First-principles data

HF-modified GaN(0001) (1.9 HF adsorbed per nm², top Ga initially 75% NH2-capped and 25% NH3-capped), reaction HF(g) → HF(surface, split or whole), periodic surface cell, 1.05 nm² in area by HSE06//r²SCAN+rVV10 (remark: not checked against measurements; the polar slab has an unscreened field) → mean ΔE_rxn from zero up to this coverage -1.42 eV, avg. reaction energy, initial coverage 1.0 nm⁻², final coverage as stated -1.32 eV